First-principles data

Crystal & Symmetry & System & Theory & Result \\
\hline
Li2CdZnF6 & R-3 & - & r2SCAN meta-GGA & total magnetic moment per atom 0.00 Bohr magnetons per atom \\
monoclinic BNT & P21 & - & r2SCAN meta-GGA & volume per atom 11.8 Å^3/atom \\
orthorhombic Ge23Si4 & Imma & - & r2SCAN+rVV10 & mass per unit volume 4.94 g cm⁻³; energy above the lowest-energy combination of other phases 4 meV/atom; E_coh 4.17 eV/atom; density of states at the Fermi energy 0.00 per eV per atom \\
tetragonal TiMoRu2As2 & P-4m2 & - & HSE06 hybrid DFT & calculated VBM–CBM gap 0.08 eV \\
rhombohedral CaHf(BO3)2 & R-3 & - & DFT (PBEsol) & volume per atom 11.2 Å^3/atom \\
orthorhombic LaScSe3 & Pnma & temperature: 300 & Boltzmann equation in PET-MAD, on a structure that the potential relaxed and DFT didn't & mean phonon thermal conductivity κph at room temperature from the Peierls-Boltzmann equation with a learned interatomic potential 2.14 W m-1 K-1; lattice thermal conductivity along the most conductive direction at room temperature from the Boltzmann transport equation with a machine-learned potential 2.38 W m-1 K-1; lowest principal lattice thermal conductivity (LTC) at room temperature from a phonon BTE calculation with a machine learning potential (MLP) 1.94 W m-1 K-1; lattice thermal conductivity anisotropy ratio κ_max/κ_min at room temperature (BTE, machine-learned potential) 1.23; mean phonon thermal conductivity κph at room temperature for isotopically pure material (Boltzmann transport, machine-learned force field) 2.18 W m-1 K-1; mean relative phonon linewidth at room temperature (BTE, machine-learning potential) 1.5 % \\
tetragonal LaRu2P2 & I4/mmm & - & PBEsol, at 300 K with vibrations & finite-temperature volume V at room temperature (DFT-PBEsol, vibrations included) 17.17 Å^3/atom \\
cubic KLiBr2 & Fd-3m & - & r2SCAN+rVV10 & total magnetic moment per atom 0.00 Bohr magnetons per atom \\